monoclinic Fe3Ni8 in C2/m
functional: DFT-r2SCAN
maximum ρλ over the transport axes: 10.7 ×10⁻¹⁶ Ω m²
degree of transport spin polarisation: 82 %